First-principles data

r²SCAN ΔSCF on r²SCAN+rVV10 geometries predicts that a C atom (in C4H13N2OV; bonded to 3 H and N; one of 4 alike) of the adsorbed product of the step O-V(NMe2)3* + H2O → O-V(NMe2)2(OH)* + HNMe2 (earlier: V(NMe2)4 binds at O-H and loses NMe2 as HNMe2) on α-cristobalite SiO₂(101) slab with single (Q3) silanols at a coverage of 4.9 nm⁻² (coverage = 0.61/nm2) (remark: not checked against measurements; the product may have lower forms) has a C 1s XPS peak shift in binding energy, referenced to C with 4 bonded H neighbours in CH₄ vapour of 0.41 eV, a C 1s BE shift, initial-state part (reference: C bonded to 4 H in gas-phase CH₄) of 1.94 eV and a final-state component ΔE_final of the C 1s shift from C bonded to 4 H in CH₄ gas of -1.53 eV.

r²SCAN on HSE06 geometries predicts that the C–Y complex (C_O–Y_Al) in α-Al₂O₃ (charge -1, spin 1/2, about C1 symmetry, nucleus: O with 3 Al at 1.81 to 1.95 Å and 1 Y at 2.12 Å, 4.2 Å from the atom with the most spin) (remark: in a test radical the isotropic part was over 25% off the all-electron value) has a ¹⁷O isotropic hyperfine coupling constant of -11.0 MHz and an anisotropic part b of the ¹⁷O hyperfine interaction (A∥ = a_iso + 2b) of -3.15 MHz.

LAK on r²SCAN geometries predicts that an In atom (with a share of the trapped electrons; neighbours O at 2.09, 2.23, 2.31 and 2.49 Å; nearest metal Ga at 3.34 Å; 3.39 Å from the defect) at interstitial H (charge -1; as a hydroxyl; nearest metals Ga at 2.6 Å, In at 2.7 Å, In at 2.7 Å, In at 2.8 Å and Ga at 3.0 Å) in non-crystalline In-Ga oxide of metal composition In:Ga = 2:1 (remark: such values missed their lab check, which had only other elements; a learned potential made the glass; it may ionize in a larger cell; metals trap two of the electrons, and in HSE06 such forms are almost never as stable as charge +1; the sign means little, as η is near 1) has a ¹¹⁵In quadrupole coupling C_Q (eQV_zz/h) of -220 MHz and a ηQ of 1.

r²SCAN+rVV10 predicts that a substrate-free Hf₀.₅Zr₀.₅O₂ film with a thickness of 6 cation layers, cut parallel to the (010) plane of the polar Pca21 crystal (polarization along c, Hf and Zr in alternating planes, 2×1 cell, clean surfaces, 2 La substituting for Hf and 1 O vacancy per 53 Å² cell, dopants in the central layers) (remark: not checked against measurements; the doped film is only metastable) has a mean doping-induced bond-vector change in cation layer 1 from the surface, averaged over both faces of 0.08 Å, a mean doping-induced bond-vector change in cation layer 2 from the surface, averaged over both faces of 0.25 Å and a mean doping-induced bond-vector change in cation layer 3 from the surface, averaged over both faces of 0.39 Å.